Calculated properties

Task: estimate the r2SCAN result for As2CoHfSr (I-4m2, #119).
Answer: ΔEf -0.9 eV/atom

Q: What does r²SCAN-L give for As4CaMg5 (P-3m1, #164)?
A: The ΔEf is -0.9 eV/atom.

Task: estimate the WC result for ScSi (Pnma, #62) (remark: doubtful: it includes the strain energy of another functional's geometry).
Answer: ΔEf -0.9 eV/atom

Q: What does r2SCAN give for Al5PSb4 (R3m, #160)?
A: The ΔEf is -0.3 eV/atom.

Q: What does r2SCAN give for Heusler CuNi2Sb?
A: The ΔEf is -0.1 eV/atom.

Task: estimate the LDA result for Br2Cl4Rb2Ti (I4/mmm, #139).
Answer: ΔEf -2.0 eV/atom

Task: estimate the PBEsol result for Cd5S4Te2Zn (P3m1, #156).
Answer: ΔEf -0.5 eV/atom

Task: estimate the rMS-RPBEl result for Co4MoTi5 (P4/mmm, #123) (remark: doubtful: it includes the strain energy of another functional's geometry).
Answer: ΔEf -0.3 eV/atom

Q: What does r²SCAN+SOC give for AlCdLiS3 (Cm, #8)?
A: The ΔEf is -1.2 eV/atom.

Q: What does MACE-MPA-0 (machine-learned potential) give for fluorite-type H2Lu (Fm-3m, #225)?
A: The ΔEf is -0.8 eV/atom.
Measurements on it find a formation enthalpy of -208 kJ/mol.

Q: What does MACE-MPA-0 (machine-learned potential) give for AsAuBa2 (Fm-3m, #225)?
A: The ΔEf is -0.9 eV/atom.

Task: estimate the r2SCAN result for Sr2MgCrO6 (I4/m).
Answer: ΔEf -2.6 eV/atom